[DFT (r2SCAN)] Au2Ca2Sn3 (C2/m): permittivity at 633 nm (ε1) = -8.1, permittivity at 633 nm (ε2) = 17